{"formula": "TiSnS₂Se₂", "sg": "P-3m1", "xc": "HSE06+D3(BJ)", "calculated smallest direct gap [eV]": 0.651, "hole mass (harmonic mean over directions) [m_e]": 0.460, "shear modulus (Hill average) [GPa]": 28.16, "Young's modulus (Hill average) [GPa]": 69.94, "elastic constant C11 [GPa]": 143.0, "elastic constant C12 [GPa]": 33.43}
{"formula": "tantalum niobium nitride (TaNb₅N₆)", "sg": "R32", "xc": "GGA-PBEsol", "elastic constant C33 [GPa]": 817.9, "elastic constant C44 [GPa]": 237.5, "Poisson's ratio (Hill average)": 0.224, "longitudinal speed of sound in a polycrystal [km/s]": 8.284, "transverse speed of sound in a polycrystal [km/s]": 4.939, "elastic Debye temperature [K]": 739.7}